Task: estimate the r2SCAN+rVV10 result for the (11-1) facet of Cl5Hg2Tl (P2_1/m).
Answer: surface energy γ 0.2 J/m^2

Q: What does DFT-r2SCAN give for the (110) facet of ordered Ge0.25Si0.75C (I-42m)?
A: The surface energy γ is 3.1 J/m^2.

Q: What does r2SCAN+U give for K2FeGeO4 (Pca21) (remark: the magnetic order is undecided)?
A: The maximum local moment m_max is 3.32 μB, the volume magnetization μ_0M is 0.00 T and the energy of the lowest non-ferromagnetic order relative to the ferromagnetic state is 0.0 meV per magnetic atom.

Task: estimate the DFT-r2SCAN result for Mg3O18Pt5Sr3Ti (C2) (temperature: 300).
Answer: lattice thermal conductivity along the most conductive direction at 300 K (BTE, r2SCAN) 10.49 W/(m·K), directionally averaged lattice thermal conductivity κ_l at 300 K for a monoisotopic composition (Peierls–Boltzmann equation, r2SCAN) 7.89 W/(m·K), 4ph scattering rate Γ_4ph normalised by the total rate for heat-carrying modes at 300 K (BTE with r2SCAN force constants) 5.2 %, phonon mean free path at 50% cumulative lattice thermal conductivity at 300 K (BTE, r2SCAN) 40.4 nm, phononic thermal conductivity κ_ph parallel to the crystallographic a axis at 300 K from the BTE at the r2SCAN level 10.48 W/(m·K) and lattice thermal conductivity along the b axis at 300 K (BTE, r2SCAN) 10.08 W/(m·K)

Task: estimate the r2SCAN+rVV10 result for BaSn2S2 (P-3m1).
Answer: rigidity modulus 15 GPa and Young's modulus E 40 GPa

Q: What does DFT-r2SCAN give for Sr3Fe2Nb4O11 (P4/mmm) (wavelength: 633, thickness: 10)?
A: The minimum plasma energy over polarizations is 0.40 eV, the second-highest principal plasma energy divided by the highest is 1, the optical reflectance for 633 nm light is 24 %, the plasmonic quality factor −ε_1/ε_2 at 633 nm is 0.00, the lightness L* is 53 and the a* (redness/greenness) is 1.

Q: What does r2SCAN+U+rVV10 give for the (0001) facet of CdI2-type nickel(IV) oxide (non-spin-polarized)?
A: The surface energy γ is 0.2 J/m^2.

Q: What does r2SCAN+rVV10 give for ordered InAs0.25P0.75 (I-42m)?
A: The density ρ is 4.99 g/cm3, the formation energy ΔE_cp relative to the most competing phases is 2 meV/atom and the cohesive energy per atom is 3.39 eV atom⁻¹.

Task: estimate the DFT-r2SCAN result for Fe7CoAl2Si6 (R-3m).
Answer: magnetic moment 0.0 μB/atom

Task: estimate the DFT-r2SCAN result for Cd3GeNa2Se3Te3 (P1).
Answer: calculated direct gap E_g^dir 1.06 eV

Q: What does DFT-r2SCAN give for C6Na (Pmmm)?
A: The calculated VBM–CBM gap is 0.0 eV.

Task: estimate the DFT-r2SCAN result for the (100) surface of Cs4TlZr7Ti4Nb7O42 (P1) (remark: may be polar).
Answer: surface energy γ 0.3 J/m^2

Q: What does DFT-r2SCAN give for Ca2O16Zr7 (P1) (remark: without LO-TO splitting)?
A: The highest optical phonon frequency at Γ is 766 cm^-1.

Q: What does DFT-r2SCAN give for the (001) facet of HfN3Tm2 (Immm)?
A: The workfunction is 1.6 eV.

Task: estimate the DFT-HSE06 result for wolframite InTaO4 (P2/c).
Answer: magnetic moment 0.0 μB/atom

Q: What does DFT-r2SCAN give for F4MoNa (P2_1/c)?
A: The bulk modulus B_0 is 39 GPa.